We ran rev-vdW-DF2 on the reaction MoOBr* → MoBr* + O* on Si-terminated Mo3Si(110) precovered with 17.7 Si per nm² (1.35 nm² cell) (remark: this method missed its lab check on clean surfaces' barriers; the surface itself rearranges; an adsorbed state may be short-lived; the saddle has no imaginary mode on a rigid slab; the search may have missed a lower arrangement of the layer) and found that its reverse reaction barrier with respect to separately adsorbed products is 1.43 eV.